Computed values

When the band of the scissor of CH2 bonded to C and N (mixed with the antisymmetric deformation of CH3 bonded to N; antisymmetric deformation of CH3 bonded to C; one mode per cell) at the reacting site after the step N-Hf(NH2)(NEtMe)2* + NH3 → N-Hf(NH2)2(NEtMe)* + HNEtMe (earlier: Hf(NEtMe)4 binds at N-H and loses NEtMe as HNEtMe, then NH3 replaces the grafted group's NEtMe with NH2, releasing HNEtMe) on (0001)-oriented β-Si$_{3}$N$_{4}$ with 6.0 NH$_{2}$ and 6.0 NH surface species per nm² (1.5 nm² cell) is calculated with r2SCAN+rVV10 (remark: not checked against measurements; the product may have lower forms), the infrared intensity (per cell, field normal to the surface) is 0.0 km/mol.
When the band of the antisymmetric C-H stretch of CH3 bonded to N (mixed with the symmetric C-H stretch of CH3 bonded to C; 2 modes per cell) at the reacting site before the step O-Hf(NEtMe)(OH)2* + H2O → O-Hf(OH)3* + HNEtMe (earlier: Hf(NEtMe)4 binds at O-H and loses NEtMe as HNEtMe, then H2O replaces the grafted group's NEtMe with OH, releasing HNEtMe (twice)) on SiO$_{2}$(101) (α-cristobalite, 4.9 single silanols/nm²) (1.6 nm² cell) is calculated with r2SCAN+rVV10 (remark: not checked against measurements), the infrared intensity (per cell, field normal to the surface) is 19 km/mol.
We ran PBEsol on the band of the twist of SiH2 bonded to C and Ge (mixed with the rock of CH3 bonded to Si; one mode per cell) at the reacting site after the step SiH3CH3(g) → SiH2CH3* + H* (at two bonded surface atoms (bare Ge and bare Ge)) on Si(110) surface with all other sites capped by H (1.3 nm² cell) (remark: not checked against measurements; the product may have lower forms; rough, from few k-points) and found that its infrared intensity (per cell, summed over both in-plane directions) is 23 km/mol.
When the band of the twist of NH2 bonded to two Mo (one mode per cell) at the reacting site after the step NH3 → NH2* + H* (NH3 dissociates at a bond to H) on bare Mo(110) (1.1 nm² cell) is calculated with rev-vdW-DF2 (remark: not checked against measurements; the product may have lower forms), the infrared intensity (per cell, field normal to the surface) is 0.0 km/mol.